First-principles data

According to MACE-MPA-0 (machine-learned potential), Cs2KNaOI2 [Immm] (remark: doubtful: the cell and its end members may not have kept one structure) has an alloy formation enthalpy from the I4/mmm parent compounds Cs2K2OI2 and Cs2Na2OI2 of 1.148 meV atom⁻¹.